Calculated properties

Formula  Symmetry  Theory  Remark  Mixing enthalpy with respect to I4̄ Zn₂SnSiAs₄ and I4̄ Zn₂SnSiP₄ [meV/atom]
Zn₂SnSiAsP₃  P1  DFT (LDA)  doubtful: it includes the strain energy of another functional's geometry  4.004